First-principles data

| formula | space group | system | functional | remark | result |
|---|---|---|---|---|---|
| dissociation step Co(CO)$_3$(NO)(a) → Co(CO)$_3$(a) + NO(a) on the Si-terminated CoSi$_2$(111) slab with extra Si preadsorbed at an areal density of 16.1 nm⁻² | - | surface cell area 1.12 nm² | harmonic transition-state theory on RPBE//rev-vdW-DF2 | - | log₁₀(k_−1/s⁻¹), reverse step, per site with θ = 1 for each reacting adsorbate, T = 300 °C 10.4; log10 γ at 300 °C, γ = reaction probability per gas-surface collision -18.2 |
| a shorted capacitor of tetragonal (P4mm) BaTiO3 (001) between Pt(001) electrodes | - | 21 cation planes thick, ending in TiO2, fcc Pt strained to fit the film, abrupt single-domain model | RPBE on r2SCAN+rVV10 geometries | the same calculation in r2SCAN+rVV10 missed its lab check; carriers spilled into the film in r2SCAN+rVV10, so barriers and fields reflect a pinned band edge, not the interface; includes any change in the interface's bonding | change in electron Schottky barrier height on polarization reversal (P away from minus toward the electrode) 0.53 eV |
| O-atom transfer MoOCl$_4$(g) + CO(g) → MoCl$_4$(g) + CO$_2$(g) | - | - | PBE0-D3(BJ)//ωB97X-D3(BJ) | the same calculation in ωB97M-V missed its lab check on transition metals' reaction enthalpies | heat of reaction ΔH at 298 K -124.9 kJ/mol |
| gaseous PClBr2 | - | name: dibromochlorophosphine | ωB97M-V//ωB97X-D3(BJ) | - | vertical ionization energy 10.01 eV |
| dissociation of adsorbed SiH$_2$Cl into SiHCl* and H* on Si-terminated Mo$_5$Si$_3$(110) | - | - | harmonic transition-state theory on rev-vdW-DF2 | this method missed its lab check on barriers | decadic logarithm of the forward rate coefficient in s⁻¹ at 200 °C 5.6; decadic logarithm of the forward rate coefficient in s⁻¹ at 300 °C 7.0; decadic logarithm of the forward rate coefficient in s⁻¹ at 400 °C 7.9; log₁₀(k_−1/s⁻¹), reverse step, per site with θ = 1 for each reacting adsorbate, T = 300 °C 5.9 |
| reaction [Ni(C$_2$H$_7$NO)(H$_2$O)$_4$]²⁺ + C$_2$H$_7$NO ⇌ [Ni(C$_2$H$_7$NO)$_2$(H$_2$O)$_2$]²⁺ + 2 H$_2$O in aqueous solution | - | ligand, in any protonation state: ethanolamine | LC-ωPBE-D3(BJ)/SMD//B3LYP-D4 with no outer waters | the same calculation in ωB97M-V/SMD missed its lab check; the method's mean absolute error on like measurements is 8.8 log units | log10 of the association constant at 25 °C 7.9 |
| α-alumina | R-3c | $\mathrm{Fe_{Al}}$ center, defect density 1e20 cm-3, +2 charge state, 3 unpaired spins, electron-phonon scattering not included | r2SCAN + T-matrix and Boltzmann transport | this method missed its lab check on dopants that give free carriers; leaves out scattering by the defect's spin or reorientation | average mass-only phonon-defect scattering rate at 2 THz 0.089 ns⁻¹; average mass-only phonon-defect scattering rate at 3 THz 0.55 ns⁻¹; average mass-only phonon-defect scattering rate at 4 THz 2.4 ns⁻¹; average mass-only phonon-defect scattering rate at 6 THz 39 ns⁻¹; average mass-only phonon-defect scattering rate at 8 THz 73 ns⁻¹; average mass-only phonon-defect scattering rate at 12 THz 34 ns⁻¹ |
| aqueous-phase complex formation equilibrium [In(H$_2$O)$_6$]³⁺ + NCS⁻ ⇄ [In(NCS)(H$_2$O)$_5$]²⁺ + H$_2$O | - | ligand, in any protonation state: thiocyanate | r2SCAN-D4/SMD//B3LYP-D4 with 12 explicit outer waters | the same calculation in ωB97M-V/SMD missed its lab check; the method's mean absolute error on like measurements is 1.9 log units | log10 of the association constant at 25 °C 2.8 |
| the reaction (Cp)* → cyclo[CCHCHCHCH]* + H* on Mo(321) | - | - | r2SCAN+rVV10//rev-vdW-DF2 | not checked against measurements | Δ$_r$E for separately adsorbed species -0.35 eV |
| aluminum nitride | - | $\mathrm{O_{N}}$-$\mathrm{Vac_{Al}}$ complex, charge -2, atom: O with 3 Al at 1.81 to 1.82 Å, part of the defect | DFT (r2SCAN) | - | ground-state Bader charge of O -1.69 e |
| pair of neutral P and Zn atoms in vacuum | - | lowest-energy electronic solution found, head-on encounter, energy as E$_{CM}$ | scalar-relativistic r2SCAN | not checked against measurements | distance of closest approach at 1000 eV 0.4773 Å; distance of closest approach at 3000 eV 0.3188 Å |
| gas-phase reaction [La(NCO)3]2 → 2 La(NCO)3 | - | - | a collision-limit estimate on ωB97M(2)//PBE0-D3(BJ) | not checked against measurements; the dimer is a loose pair | log10 of the upper-bound first-order rate constant (s⁻¹) in the high-pressure limit at 200 °C -11.5; log10 of the upper-bound first-order rate constant (s⁻¹) in the high-pressure limit at 300 °C -6.0; log10 of the upper-bound first-order rate constant (s⁻¹) in the high-pressure limit at 400 °C -2.1 |
| InGaZnO$_4$ (amorphous, quench rate = 3 K/ps) | - | O atom (bonded to 2 In and 1 Ga; to 2 In, 1 Ga and 1 Zn without the defect; 2.92 Å from the defect) at an O vacancy (charge 0; the missing O was bonded to 3 In; nearest metals In at 1.7 Å, In at 2.1 Å, In at 2.4 Å, Ga at 2.9 Å and Ga at 3.5 Å) | LAK on r2SCAN geometries | such values missed their lab check; a learned potential made the glass | oxygen-17 quadrupolar coupling C_Q 3.16 MHz |
| WF6 adsorbed on hydroxylated monoclinic HfO2(001), with 7.6 bridging OH per nm² | - | coverage 0.95 per nm², intact | rev-vdW-DF2//r2SCAN+rVV10 | not checked against measurements | energy of adsorption, negative when adsorption is favorable -1.10 eV |
| (2×1) Si(100) with one chlorine atom chemisorbed on each atom of the surface dimers | - | etch step (*Si)2(*SiCl)SiCl + Br2(g) → (*Si)2SiBrCl + *SiBrCl (Br2 breaking the Si-Si dimer bond), 1.18 nm² surface cell | HSE06-D3(BJ)//r2SCAN+rVV10 | not checked against measurements; a ligand bridges two atoms, which the equation doesn't show | E(product) − E(separated reactants) -0.65 eV |
| MeSH adsorbed on α-cristobalite SiO2(101) with 2.4 OSiMe3 and 2.4 OH per nm² | - | molecularly adsorbed at 0.61 per nm² | r2SCAN+rVV10 | not checked against measurements; distant slab atoms move, so it may depend on the cell's size; one of several forms of this termination | energy of adsorption, negative when adsorption is favorable -0.51 eV |